Task: estimate the r2SCAN result for monoclinic Ca3TaO4 (space group P2/c, monoclinic) (remark: doubtful: a missing or small moment may come from starting with too little spin, or none).
Answer: computed band gap 0.00 eV

Q: What does GFN1-xTB (tight binding) give for trigonal SnSi2 (space group P3m1, trigonal) ((0001)-plane biaxial strain: +3.6%, cell clamped out of plane)?
A: The energy relative to the unstrained cell is 26.51 meV/atom and the mean in-plane stress, positive in tension is 4.300 GPa.

Task: estimate the PBEsol result for InBiS4 (space group P2/c) (remark: doubtful: the gap is so narrow that the bands may be crossed or inverted).
Answer: computed band gap 0.07 eV

Task: estimate the B3LYP result for monoclinic CaH4O2Br2 (space group C2/m, monoclinic).
Answer: computed smallest direct gap 6.231 eV

Task: estimate the PBEsol result for rhombohedral AgCu5 (space group R32, rhombohedral) (with the lattice vectors of RhCu5).
Answer: density of states within about 0.2 eV of the Fermi level 0.320 states/eV per atom, Drude plasma energy (mean over directions) 8.184 eV, Drude plasma energy (in the basal plane) 8.432 eV, Drude plasma energy (along c) 7.666 eV, resistivity times mean free path, ρλ (mean over directions) 7.489 10⁻¹⁶ Ω m² and resistivity times mean free path, ρλ (in the basal plane) 6.991 10⁻¹⁶ Ω m²

Task: estimate the LDA (VWN) result for cubic BaPdF6 (space group Fm-3m, cubic).
Answer: hole mass (harmonic mean over directions) 6.301 m_e

Task: estimate the r2SCAN+SOC result for tetragonal NbPd2Al (space group P4/mmm, tetragonal).
Answer: density of states within about 0.2 eV of the Fermi level 0.572 states/eV per atom and mean Fermi velocity 4.862 10⁵ m/s

Task: estimate the PBEsol result for tetragonal PtRh2 (space group I4/mmm, tetragonal).
Answer: elastic constant C13 219.4 GPa, elastic constant C33 433.9 GPa, elastic constant C44 171.1 GPa, Drude plasma energy (mean over directions) 8.655 eV, Drude plasma energy (in the basal plane) 8.860 eV and Drude plasma energy (along c) 8.229 eV